| compound | space group | case | method | theoretical minimum vertical band gap [eV] |
|---|---|---|---|---|
| zinc-blende SiGe | F-43m | +1.5% uniaxial strain along [110] | PBEsol | 1.447 |
| rhombohedral Lu2YBiO6 | No. 146 | on the lattice of Lu2BiSbO6 | r²SCAN | 3.808 |
| hexagonal Ca4Ta2O9 | No. 176 | - | HSE06 | 6.256 |
| orthorhombic AsNO | No. 24 | on the lattice of PNO | r²SCAN | 3.811 |